Formula; Space group; Case; Method; Remark; Result
HgMgS₂; -; (010)-oriented film, around 9 Å in thickness, indices relative to the ordered structure's axes, outermost Hg exchanged for Zn; r2SCAN; -; electron affinity χ 3.88 eV
monoclinic strontium pyrotantalate (Sr₂Ta₂O₇); C2/m; Cl_O defect (3-fold site), site fraction 1/21; SCAN+rVV10; doubtful: differences from other cells or methods may come from unequal k-meshes, smearings or other settings; largest on-site spin moment 0.480 μB